Simulation summary

amorphous SiO₂ with 4.1 OH/nm², reaction O-H* + HfCp2Cl2 → O-Hf(C5H5)2Cl* + HCl (HfCp2Cl2 = dichlorobis(cyclopentadienyl)hafnium), surface cell area 1.45 nm² by ωB97M-V//r2SCAN+rVV10 (remark: r2SCAN+rVV10 missed its lab check on barriers; a lower path may exist; one patch of a glass that a learned potential made; the adsorbed and transition states count from slightly different forms of the surface; the slab has a lower form) => barrier height measured from the adsorbed state 0.96 eV
slab of Si(110) whose top-layer atoms are each capped with one H, etch step (*Si)(*SiH)2SiF + HCl(g) → (*Si)(*SiH)SiClF + *SiH2 (HCl breaking the Si-Si chain bond), cell area 1.25 nm² by RPBE//r2SCAN+rVV10 (remark: r2SCAN+rVV10 missed its lab check on barriers) => barrier height ΔE‡ above the adsorbed pre-reaction complex 1.86 eV, relative TS energy (separated reactants = 0) 1.84 eV, reverse activation barrier 1.05 eV